Simulation summary

monoclinic LaV3Sb4 (lanthanum vanadium antimonide) [No. 8] | r²SCAN | enthalpy of formation: -0.5 eV per atom
tetragonal YMnC (yttrium manganese carbide) [No. 134] | r²SCAN | net magnetic moment μ: 0.0 Bohr magnetons per atom